r2SCAN with HSE06's shift predicts that a-Ge$_{0.3}$Se$_{0.3}$S$_{0.4}$ (remark: a learned potential made the glass) has an optical constant n at 1550 nm of 2.199.

r2SCAN with HSE06's shift gives amorphous Ti oxide (remark: a learned potential made the glass) a theoretical Tauc band gap of 3.94 eV and an optical constant n at 633 nm of 2.464.

r2SCAN+rVV10 gives a-SiO$_{2}$-B$_{2}$O$_{3}$-Y$_{2}$O$_{3}$-Al$_{2}$O$_{3}$ (14.7 mol% B$_{2}$O$_{3}$, 12 mol% Y$_{2}$O$_{3}$ and 6.7 mol% Al$_{2}$O$_{3}$, balance SiO$_{2}$) (remark: a learned potential made the glass) a gravimetric density of 2.823 g cm⁻³, a modulus of elasticity of 63.4 GPa, an average number of nearest neighbors per cation of 4.24, a bond length (mean) of 1.795 Å and an energy of formation from the elements of -3.05 eV atom⁻¹.

r²SCAN predicts that amorphous Si94Zr6 oxynitride with 90% N (remark: a learned potential made the glass) has a static relative permittivity of 9.47.

r2SCAN+rVV10 gives amorphous B35C30Si20N15 at 2.971 g/cm³ (remark: a learned potential made the glass) a modulus of elasticity of 357 GPa, a bond length (mean) of 1.710 Å, an energy of formation from the elements of -0.0929 eV atom⁻¹ and a pressure of 8.4 GPa.

r²SCAN predicts that amorphous B$_{5}$Co$_{5}$Fe$_{85}$P$_{5}$ alloy (remark: a learned potential made the glass) has a gravimetric density of 7.447 g cm⁻³, an average atomic coordination of 12.3, a bond length (mean) of 2.553 Å and an energy of formation from the elements of 0.0545 eV atom⁻¹.

r²SCAN predicts that a-Si$_{0.05}$C$_{0.95}$ (3.483 g/cc) (remark: a learned potential made the glass) has a static relative permittivity of 9.89.

r2SCAN with HSE06's shift predicts that a-Ge$_{30}$Se$_{48}$Te$_{22}$ (remark: a learned potential made the glass) has an optical constant n at 1550 nm of 2.882.

r2SCAN with HSE06's shift gives amorphous Hf72Si28 oxynitride with 50% N (remark: a learned potential made the glass) a theoretical Tauc band gap of 3.56 eV and an optical constant n at 633 nm of 2.292.

r2SCAN with HSE06's shift predicts that a-Ga$_{16}$Ge$_{32}$Se$_{52}$ (remark: a learned potential made the glass) has an optical constant n at 1550 nm of 3.190.

r2SCAN+rVV10 predicts that amorphous Ge30As15Se55 (remark: a learned potential made the glass) has a gravimetric density of 4.431 g cm⁻³, a modulus of elasticity of 20.2 GPa, an average atomic coordination of 2.75, a bond length (mean) of 2.415 Å and an energy of formation from the elements of -0.132 eV atom⁻¹.

r2SCAN+rVV10 predicts that a-Zr$_{0.64}$Ge$_{0.36}$O$_{2}$ (remark: a learned potential made the glass) has a gravimetric density of 4.995 g cm⁻³, a modulus of elasticity of 109 GPa, an average number of nearest neighbors per cation of 5.80, a bond length (mean) of 2.042 Å and an energy of formation from the elements of -2.96 eV atom⁻¹.

r2SCAN with HSE06's shift predicts that a-P$_{5}$S$_{44}$Se$_{51}$ (remark: a learned potential made the glass; this method failed a lab check: Tauc gap, between like materials) has a theoretical Tauc band gap of 1.85 eV.

r²SCAN predicts that amorphous B$_{14}$Fe$_{74}$Nb$_{12}$ alloy (remark: a learned potential made the glass) has a gravimetric density of 7.642 g cm⁻³, an average atomic coordination of 12.4, a bond length (mean) of 2.561 Å and an energy of formation from the elements of 0.0627 eV atom⁻¹.

r2SCAN+rVV10 predicts that a-Si$_{0.94}$Sr$_{0.06}$O$_{1.94}$ (remark: a learned potential made the glass) has a gravimetric density of 2.385 g cm⁻³, a modulus of elasticity of 66.8 GPa, an average number of nearest neighbors per cation of 4.14, a bond length (mean) of 1.712 Å and an energy of formation from the elements of -2.98 eV atom⁻¹.

r2SCAN+D3 predicts that a-Ga$_{10}$S$_{54.5}$Sb$_{24}$Si$_{11.5}$ (remark: a learned potential made the glass) has a form. energy of -0.435 eV atom⁻¹.

r2SCAN with HSE06's shift predicts that a-Ge$_{15}$Se$_{13}$Si$_{22}$Te$_{50}$ (remark: a learned potential made the glass) has an optical constant n at 1550 nm of 3.144.

r²SCAN predicts that amorphous La68Ta27Hf5 oxide (remark: a learned potential made the glass) has a static relative permittivity of 25.0.

r2SCAN+rVV10 predicts that a-Hf$_{0.75}$Lu$_{0.16}$Al$_{0.09}$O$_{x}$N$_{y}$ (N/(N+O) = 0.5) (remark: a learned potential made the glass) has a gravimetric density of 9.563 g cm⁻³, a modulus of elasticity of 160 GPa, an average number of nearest neighbors per cation of 5.66, a bond length (mean) of 2.133 Å and an energy of formation from the elements of -2.67 eV atom⁻¹.

r2SCAN+D3 predicts that a-As$_{29}$S$_{71}$ (remark: a learned potential made the glass) has a form. energy of -0.0185 eV atom⁻¹.

r2SCAN+rVV10 predicts that amorphous Bi66Pb34 oxide (remark: a learned potential made the glass) has a gravimetric density of 8.142 g cm⁻³, a modulus of elasticity of 30.2 GPa, an average number of nearest neighbors per cation of 4.43, a bond length (mean) of 2.270 Å and an energy of formation from the elements of -1.23 eV atom⁻¹.

r2SCAN+rVV10 gives a-SiO$_{2}$-Li$_{2}$O-B$_{2}$O$_{3}$ (21.9 mol% Li$_{2}$O and 10.6 mol% B$_{2}$O$_{3}$, balance SiO$_{2}$) (remark: a learned potential made the glass) a gravimetric density of 2.222 g cm⁻³, a modulus of elasticity of 56.2 GPa, an average number of nearest neighbors per cation of 3.76, a bond length (mean) of 1.707 Å and an energy of formation from the elements of -2.78 eV atom⁻¹.

r2SCAN with HSE06's shift predicts that amorphous Zn51Ge23W20Ga6 oxide (remark: a learned potential made the glass) has a theoretical Tauc band gap of 4.05 eV and an optical constant n at 633 nm of 1.905.

r2SCAN+rVV10 predicts that a-Si$_{0.25}$Te$_{0.75}$ (remark: a learned potential made the glass) has a gravimetric density of 4.727 g cm⁻³, a modulus of elasticity of 17.0 GPa, an average atomic coordination of 2.54, a bond length (mean) of 2.595 Å and an energy of formation from the elements of 0.0399 eV atom⁻¹.

r2SCAN with HSE06's shift gives amorphous Ge36In9As6Se49 (remark: a learned potential made the glass) an optical constant n at 1550 nm of 3.503.

r2SCAN+rVV10 predicts that a-SiO$_{2}$-B$_{2}$O$_{3}$-Li$_{2}$O (18.2 mol% B$_{2}$O$_{3}$ and 16.9 mol% Li$_{2}$O, balance SiO$_{2}$) (remark: a learned potential made the glass) has a gravimetric density of 2.191 g cm⁻³, a modulus of elasticity of 59.5 GPa, an average number of nearest neighbors per cation of 3.69, a bond length (mean) of 1.655 Å and an energy of formation from the elements of -2.76 eV atom⁻¹.

r2SCAN+rVV10 predicts that a-Hf$_{0.52}$Sc$_{0.48}$O$_{x}$N$_{y}$ (N/(N+O) = 0.5) (remark: a learned potential made the glass) has a gravimetric density of 7.299 g cm⁻³, a modulus of elasticity of 155 GPa, an average number of nearest neighbors per cation of 5.66, a bond length (mean) of 2.142 Å and an energy of formation from the elements of -2.73 eV atom⁻¹.

r²SCAN predicts that a-Si$_{0.82}$P$_{0.18}$O$_{2.09}$ (remark: a learned potential made the glass) has a static relative permittivity of 4.06.

r²SCAN predicts that amorphous Ni83Ti17 (remark: a learned potential made the glass) has a gravimetric density of 8.276 g cm⁻³, an average atomic coordination of 12.2, a bond length (mean) of 2.522 Å and an energy of formation from the elements of -0.140 eV atom⁻¹.

r²SCAN predicts that amorphous Al$_{19}$B$_{14}$Co$_{60}$Si$_{7}$ alloy (remark: a learned potential made the glass) has a gravimetric density of 6.853 g cm⁻³, an average atomic coordination of 12.1, a bond length (mean) of 2.463 Å and an energy of formation from the elements of -0.127 eV atom⁻¹.

r2SCAN with HSE06's shift gives a-Ge$_{21}$Sb$_{25}$Se$_{54}$ (remark: a learned potential made the glass) an optical constant n at 1550 nm of 3.326.

r2SCAN with HSE06's shift gives a-Al$_{0.45}$Si$_{0.25}$Y$_{0.25}$B$_{0.05}$O$_{x}$N$_{y}$ (N/(N+O) = 0.15) (remark: a learned potential made the glass) a theoretical Tauc band gap of 5.42 eV and an optical constant n at 633 nm of 1.786.